DFT results

SrTiO3 [P4/mmm], N substituting for O (site 2 of 2), under +1% of biaxial strain in the (001) plane, 5.56% N; PBEsol; calculated maximum bandgap in the neighbourhood of the Fermi energy 1.089 eV; calculated occupied-unoccupied gap 0.244 eV; vs experiment: undoped SrTiO3 (cubic perovskite): band gap = 3.3 eV (stated as direct at zone centre)